Nd2Ni2Al(100) surface (No. 71), film thickness 4.1 Å | GGA-PBEsol (remark: doubtful) | electronic DOS in a window of about ±0.2 eV centered on the Fermi energy: 3.556 states/eV per atom | spin polarisation in the vicinity of the Fermi level: 79.54 %
Co2ZnSi (No. 225) | r²SCAN (remark: doubtful: the average over energy may be far from the value at the Fermi level itself, and can even change the other way) | electronic DOS in a window of about ±0.2 eV centered on the Fermi energy: 0.595 states/eV per atom
ScAlGe (No. 129) | r²SCAN+SOC | electronic DOS in a window of about ±0.2 eV centered on the Fermi energy: 0.485 states/eV per atom
Si2C(100) surface (No. 119), film thickness 9.7 Å | r²SCAN+rVV10 | electronic DOS in a window of about ±0.2 eV centered on the Fermi energy: 0.139 states/eV per atom